LAK predicts that Li₂AgIn [F4̄3m, #216] (remark: not checked against measurements) has a ρ₀λ product (constant mean free path approximation) of 9.67 ×10⁻¹⁶ Ω m². DFT-PBEsol predicts that the Σ21 (111) twist grain boundary in fcc Ir (remark: the same calculation in r2SCAN missed its lab check) has a GB energy of 0.950 J m⁻². RPBE + Boltzmann transport predicts that ThCr2Si2-type ScCo₂Si₂ (remark: the same calculation in r2SCAN missed its lab check) has an electron-phonon resistivity at 295 K along [100] of 24.1 micro-ohm cm, a ρc(295 K), phonon-limited of 11.3 micro-ohm cm and a phonon-limited electrical resistivity at 295 K, averaged over directions of 17.5 micro-ohm cm. DFT-r2SCAN predicts that a fluorine dopant on an oxygen site adjacent to a lithium dopant on a gallium site in monoclinic Ga₂O₃ (lowest-energy configuration for each charge state) (remark: not checked against measurements) has a trace of the relaxation volume tensor for q = +1, EF at the VBM of 2.4 Å^3 and a relaxation volume in charge state +1 with the Fermi level at the conduction band minimum of 9.7 Å^3. DFT-PBEsol gives tin replacing tantalum at the pure screw (1/2)⟨111⟩ dislocation in Ta [Im3̄m, #229] (Burgers vector b = 1/2⟨111⟩, ξ = ⟨111⟩, linear defect density of 1 per 8.5 Å) (remark: the same calculation in r2SCAN missed its lab check) a segregation energy to the dislocation, sign chosen so that positive means attraction of 0.12 eV. HISS gives a C dangling bond (backed by three Si) near the interface of SiO2 on the polar faces of 4H-SiC (0.9 Å into the 4H-SiC from interface 2, the C face, (000-1), of 4H-SiC against SiO2) (remark: one site in one model; one charge is only metastable; the same calculation in HSE06 failed its lab check) a defect level (+1/0) above EV of 4H-SiC of -0.08 eV. rev-vdW-DF2//r2SCAN+rVV10 gives the reaction Ru(dmpd)2 → Ru(dmpd)* + dmpd* (Ru(dmpd)2 = bis(2,4-dimethylpentadienyl)ruthenium) on non-crystalline HfO₂ with 6.7 surface OH groups per square nanometer (supercell area of 1.19 nm²) (remark: not checked against measurements; one patch of a glass that a learned potential made; other bonds change too) a reaction energy with the products still adsorbed, referenced to the separated reactants of 1.45 eV. r2SCAN+rVV10 predicts that PH₃ on amorphous SiO₂ carrying OSiMe3 and OH at 2.1 and 2.1 per nm², respectively (adsorbed as the whole molecule, 0.69 per square nanometre) (remark: one small patch, and a learned potential made the glass; the surface is metastable, as it has a lower form) has a surface deformation energy of 0.01 eV, an adsorbate preparation energy of 0.00 eV, an adsorbate-slab interaction energy, excluding deformation energies of -0.28 eV, a nonlocal vdW term of the adsorption energy of -0.18 eV, a ΔE_ZPE on adsorption of 0.04 eV and a top harmonic vibrational wavenumber of the adsorbate of 2423 cm-1. harmonic transition-state theory on optB88-vdW//rev-vdW-DF2 gives the reaction Ru(MeCp)2* + O* → Ru(cyclo[C(CH2)CHCHCHCH])(MeCp)* + OH* on Ru(0001) (remark: the same calculation in rev-vdW-DF2 missed its lab check on barriers) a log10 k_fwd (s⁻¹ per site, unit coverages) at 200 °C of -2.1, a log10 k_fwd (s⁻¹ per site, unit coverages) at 300 °C of 0.5, a log10 k_fwd (s⁻¹ per site, unit coverages) at 400 °C of 2.4 and a log10 of the reverse reaction rate per site in s⁻¹ at unit coverages and 300 °C of -9.3. ωB97M-V/SMD//B3LYP-D4 with 12 explicit outer waters gives the binding of the C₂F₃O₂⁻ anion to [Co(H₂O)₆]²⁺ yielding [Co(C₂F₃O₂)(H₂O)₅]⁺ + H₂O in water (ligand, in any protonation state: trifluoroacetate) (remark: this method missed its lab check; the method's mean absolute error on like measurements is 1.8 log units) a log10 of the stability constant at 25 °C of 1.4 and a standard Gibbs free energy change for the reaction at 25 °C of -7.7 kJ mol⁻¹. ωB97M-V/SMD//B3LYP-D4 with 12 explicit outer waters predicts that [Co(C₃H₁₀N₂)(H₂O)₄]²⁺(aq) (octahedral, quartet, ligand bound by 2 amine N; ligand, in any protonation state: 1,3-diaminopropane) has a net intrinsic atomic orbital charge of the outer-sphere water molecules of 0.41 e. RPBE//rev-vdW-DF2 gives cyclo[CCH(O)CH₂CH₂CCHCHCH]* → CCHCHCHCCH₂CH₂CHO* on Rh(111) (remark: not checked against measurements) a reaction energy at infinite separation of the adsorbed species of -0.02 eV. TASK on r2SCAN+rVV10 geometries gives a short-circuited metal-insulator-metal stack (metal: Pt(111), insulator: wurtzite Al₀.₆₇Sc₀.₃₃N(0001)) (8 cation planes thick, ordered alloy with zigzag chains of the rarer cation, fcc Pt strained to fit the film, abrupt single-domain model, with Si in place of all the outermost cations at its top interface, polarized toward the top interface) (remark: not checked against measurements; an electrode reconstructed) a top-contact Schottky barrier for electrons minus that of the stoichiometric contact of 0.21 eV. DFT-HSE06 gives a vacancy of Al next to interstitial H in wurtzite AlN [P63mc] (charge -1, spin 1/2, about Cs symmetry, nucleus: Al with 4 N at 1.87 to 1.90 Å, 1.87 Å from the atom with the most spin) (remark: the isotropic part lacks core polarization) a smallest-magnitude principal component of A(²⁷Al) of -25.6 MHz, an intermediate-magnitude principal component of A(²⁷Al) of -28.8 MHz and a largest-magnitude principal value of the ²⁷Al hyperfine tensor of -29.4 MHz. r2SCAN+rVV10 predicts that the reaction Si-O + HF → Si-F + H-O of one molecule with one Si-O bond in a-SiOCN (11 at.% H, Si₄₀O₄₀N₁₈C₁₀H₁₄ supercell) (attack at the Si of one SiO3N1 unit, 1.62 Å bond taken as typical, leaving O shared by 2 Si with a bridging angle of 120°) (remark: not checked against measurements; the glass is a bond-switching model) has an insertion energy of the intact molecule from the gas phase to a site beside the bond in the empty glass of -0.50 eV. r2SCAN+rVV10//rev-vdW-DF2 gives the reaction Al(N(CH3)2)(C2H5)2* → Al(N(CH3)2)(C2H5)* + C2H5* on Al/Sc-terminated Al3Sc(111) (remark: the same calculation in rev-vdW-DF2 missed its lab check) an energy barrier for the surface reaction from the adsorbed initial state of 0.50 eV and a transition-state energy referenced to the vapour-phase reactant of -1.47 eV. r2SCAN+rVV10 predicts that MoOCl4 adsorbed on non-crystalline TiO₂ with 4.1 surface OH groups per square nanometer (supercell area of 1.46 nm²) (remark: one patch of a glass that a learned potential made) has a change in the cell's dipole moment on adsorption (positive if its positive end points outward) of -0.18 e Å, a vibrational zero-point term in the adsorption energy of 0.05 eV and a molar entropy of adsorption (harmonic) at 250 °C and 1 bar of -190 J/(mol K). transition-state theory on r2SCAN+rVV10 (no better than guessing on published processes) predicts that the initial uptake of bis(ethylcyclopentadienyl)ruthenium after the inhibitor benzotriazole (100 Pa; a layer with a one-molecule gap in each cell wherever it stays) on clean TiN(100) vs. amorphous Si₃N₄ (4.3 NH₂/nm², 4.3 NH/nm²) (precursor partial pressure 10 Pa) (remark: this method missed its lab check on sticking probabilities; first steps on ideal surfaces, not a film's selectivity; one patch of a glass that a learned potential made; the slab has a lower form; this approach missed its lab check on selectivity; uptake on TiN(100) may be too low) has a log10 of the uptake rate on TiN(100) over that on Si₃N₄ at 150 °C of -11.6, a log10 of the uptake rate on TiN(100) over that on Si₃N₄ at 250 °C of -9.3 and a log10 of the uptake rate on TiN(100) over that on Si₃N₄ at 350 °C of -7.7. DFT-r2SCAN gives (Ca, Si)-codoped w-AlN with Ca on 12.5% and Si on 12.5% of cation sites (stress-free, one Al₃₆Ca₆Si₆N₄₈ SQS, homogeneous ferroelectric reversal along the path through the layered-hexagonal nonpolar reference) (remark: the same calculation in r2SCAN+rVV10 missed its lab check; real films switch at far lower fields) an ideal coercive field from the steepest point of the switching energy profile, forward of 36.5 MV/cm and an Ec,int from the path's maximum slope, backward direction of 35.4 MV/cm. DD-PBE0 on r2SCAN geometries gives an extra Sn atom in amorphous AlN (charge +2, Fermi level at mid-gap, mean over cells' lowest sites) (remark: not checked against measurements; a learned potential made the glass; the glass settled further in some cells) an insertion energy relative to an isolated Sn atom of -0.55 eV. r2SCAN+rVV10 gives Al-doped rocksalt Ga₀.₇₅Sc₀.₂₅N with 50% of the cation sites substituted (stress-free, Al₂₄Sc₁₂Ga₁₂N₄₈ SQS supercell, one configuration) an average effective coordination number of Al of 5.9, an average first-shell bond length of Al of 2.066 Å, an average effective coordination number of Sc of 5.9, an average first-shell bond length of Sc of 2.165 Å, an average effective coordination number of Ga of 5.8 and an average first-shell bond length of Ga of 2.103 Å. DD-r2SCAN predicts that a tungsten dopant on a gallium site in GaN (total spin moment of 0 μB in the +3 charge state and 1 μB in the +2 charge state) (remark: such values missed their lab check) has an E_rel (q = +3, from the q = +2 geometry) of 0.68 eV, a S (q = +3, from the q = +2 geometry) of 13, a ħω_eff, charge state q = +3, along the +3/+2 configuration coordinate of 48 meV, an E_rel (q = +2, from the q = +3 geometry) of 0.66 eV, a S (q = +2, from the q = +3 geometry) of 13 and a ħω_eff, charge state q = +2, along the +3/+2 configuration coordinate of 47 meV. DD-PBE0 on HSE06 geometries gives a divacancy (V2) in cubic diamond (C) (charge 0, spin 1, about C2 symmetry, nucleus: C with 4 C at 1.53 to 1.55 Å, 2.43 Å from the atom with the most spin, mean of 6 alike) (remark: the ground state is unsure; may be spin-contaminated) a ¹³C isotropic hyperfine parameter a_iso of 13.3 MHz, an axial component b of the carbon-13 hyperfine tensor (A∥ = a + 2b) of 2.02 MHz and a site spin magnetisation (Voronoi-cell integration) of 0.030 electrons. DFT-r2SCAN predicts that Ru(hcp)(0001) / TaN(NaCl-type)(111), 7 atomic planes, N-terminated / Ru(hcp)(0001) (written from the bottom layer up, lattice-matched with 4:3:4 surface cells, strains up to 0.3%, close-packed rows misoriented by 30° at the lower interface and 30° at the upper) (remark: an idealized interface) has an interplanar separation across the TaN/upper Ru interface of 1.96 Å, a shortest N-Ru contact at the top Ru-on-TaN interface of 2.10 Å and a shortest Ta-Ru contact at the top Ru-on-TaN interface of 2.88 Å. DFT-r2SCAN gives an O atom (bonded to 2 In, 1 Ga and 1 Zn; 2.65 Å from the defect) at interstitial H (charge -1; as H on metal; nearest metals Ga at 1.6 Å, Ga at 2.0 Å, Zn at 2.6 Å, Zn at 3.1 Å and In at 3.3 Å) in In-Ga-Zn oxide (amorphous, 2:1:3 metal atomic ratio) (remark: such values missed their lab check; a learned potential made the glass; usually not the lowest form at this charge) a ¹⁷O NMR quadrupolar coupling parameter C_Q of 2.21 MHz and a quadrupole asymmetry parameter η of 0.38. r2SCAN+rVV10 predicts that wurtzite GaN with substitutional Mg on 6.25% of cations, charge-compensated by N vacancies on 2.08% of the N sublattice (fully relaxed, single Ga₄₅Mg₃N₄₇ SQS, single domain) (remark: not checked against measurements) has a C11 of 329 GPa, a C12 of 128 GPa, a C13 of 95 GPa, a C33 of 366 GPa and a C44 of 87 GPa. DFT-r2SCAN gives fluorine in an interstitial position in α-Al₂O₃ a QTAIM charge of the F atom with the defect in the +3 charge state of -0.91 e, a QTAIM charge of the F atom with the defect in the +2 charge state of -0.91 e, a QTAIM charge of the F atom with the defect in the +1 charge state of -0.92 e and a QTAIM charge of the F atom with the defect in the -1 charge state of -0.94 e. ωB97M-V/SMD//B3LYP-D4 predicts that the aqueous oxidation of the Si-Si bond of Si(OH)-Si across the dimer of a nine-atom cage cut from Si(100) and capped with H (a cluster model of silicon) by HO2⁻ (stepwise oxidation mechanism, 3 additional explicit waters, etchant concentration 1 mol/L) (remark: this method missed its lab check) has an electronic energy of the entrance-channel complex relative to the separated-reactant asymptote of -77.6 kJ mol⁻¹, an electronic energy change from the separated reactants to the first transition state (forming the Si-O bond) of -53.3 kJ mol⁻¹, a relative electronic energy of the adduct intermediate (separated reactants set to zero) of -73.0 kJ mol⁻¹, an electronic energy of the second transition state relative to the separated reactants (Si-O forms, Si-Si breaks, O-O breaks and H transfer) of -52.6 kJ/mol and an electronic energy of the product complex relative to the isolated reactants of -579.1 kJ mol⁻¹. B2GP-PLYP-D3(BJ)//ωB97X-D3(BJ) predicts that the gas-phase dissociation MoO2(NH2)2 → MoO(NH2)2 + O (remark: not checked against measurements; a ground state's spin is unsure) has a bond cleavage energy at 0 K of 6.94 eV. optB88-vdW//rev-vdW-DF2 gives CO adsorbed on Al/Ir-terminated IrAl(110) (remark: the same calculation in rev-vdW-DF2 missed its lab check on binding energies) a harmonic-oscillator adsorption free energy at 10 Pa, 200 °C of -0.94 eV, a harmonic-oscillator adsorption free energy at 10 Pa, 300 °C of -0.70 eV and a harmonic-oscillator adsorption free energy at 10 Pa, 400 °C of -0.47 eV. RPBE on rescaled rev-vdW-DF2 geometries gives the NiSi(111) slab with one Al atom substituted at the Ni site 4.0 Å below its Ni/Si-terminated surface (indexed with b < a < c) (remark: the same calculation in rev-vdW-DF2 missed its lab check on pure metals) an Al-for-Ni substitutional energy E_subst (reference states: pure solid Al, pure ferromagnetic solid Ni) of 1.79 eV. PW6B95-D3(BJ)//ωB97X-D3(BJ) gives the gas-phase formation of Pt(CH₂CHCH₂)(C₂H₅) and Zn(CH₂CHCH₂)(C₂H₅) from Pt(CH₂CHCH₂)₂ and Zn(C₂H₅)₂ via ligand exchange (remark: not checked against measurements; the saddle lies below the separated products) a H(TS) − H(separated reactants) at 298 K on the singlet (S = 0) surface of 35.8 kJ mol⁻¹.